Calculated properties

Compound	Space group	Functional	Remark	Energy of formation [eV per atom]
trigonal Ti6Pb2O	P-3m1, trigonal	MACE-MPA-0 (machine-learned potential)	-	-0.70
trigonal Lu2SnCl2	P-3m1, trigonal	HSE06+D3(BJ)	doubtful: it includes the strain energy of another functional's geometry	-1.58
rhombohedral Hf3ScZn2Al6	R3m, rhombohedral	MS0	doubtful: it includes the strain energy of another functional's geometry	-0.45
rhombohedral Ba2AuP	R3m, rhombohedral	HSE06	-	-0.95
monoclinic ordered In0.75Ga0.25Te0.75Se0.25	Pm, monoclinic	LDA	doubtful: it includes the strain energy of another functional's geometry	-0.31
cubic PdAuIn2	Fm-3m, cubic	rev-vdW-DF2	doubtful: it includes the strain energy of another functional's geometry	-0.25
cubic Ba4Sr4CuAg3Sb4	P-43m, cubic	r²SCAN+rVV10	doubtful: it includes the strain energy of another functional's geometry	-0.78
rhombohedral BaSrBiAt	R3m, rhombohedral	HSE06	-	-1.52
tetragonal Re4FeSi3	I4/mcm, tetragonal	revTPSS	doubtful: it includes the strain energy of another functional's geometry	-0.23
tetragonal La2SnGe2	P4/mbm, tetragonal	HSE06	doubtful: it includes the strain energy of another functional's geometry	-0.89
rhombohedral CsPtF6	R-3m, rhombohedral	BLYP	doubtful: it includes the strain energy of another functional's geometry	-1.93
hexagonal Y6AlTe2	P-62m, hexagonal	HSE06	doubtful: it includes the strain energy of another functional's geometry	-0.81
rhombohedral CsIF6	R-3, rhombohedral	HSE06	-	-1.93
Pt3NiAl5	P3m1	r2SCAN	-	-0.79
monoclinic ZrSnS4	Cm, monoclinic	r²SCAN+D3(BJ)	-	-1.16
orthorhombic ordered K1.75Na0.25O	Imm2, orthorhombic	r2SCAN	-	-1.14
tetragonal In2PBi	I-42d, tetragonal	r²SCAN+SOC	-	-0.18
monoclinic Ag2HgSiS3Se	Cm, monoclinic	HSE06	-	-0.40
monoclinic ordered Hf0.25Zr0.25Ti0.5NiSi	Cm, monoclinic	optPBE-vdW	-	-0.31
Hf4C2SbAs	P-6m2	PBEsol	-	-0.94
TiCoSi	Pnma	PBEsol	-	-0.89
tetragonal NbW3Mo2	P4/mmm, tetragonal	PBEsol	-	-0.06
rhombohedral KRb2TiCl6	R-3, rhombohedral	PBEsol	-	-1.90
tetragonal ordered InP0.2As0.8	I4/mmm, tetragonal	LDA	doubtful: it includes the strain energy of another functional's geometry	-0.05